How well do first-principles methods describe NaCe3GeS7 (P63)?

Density: calculated: DFT (r2SCAN) 4.51 g/cm³ | measured: 4.679 g/cm³ (hexagonal, single crystal, calculated from X-ray cell)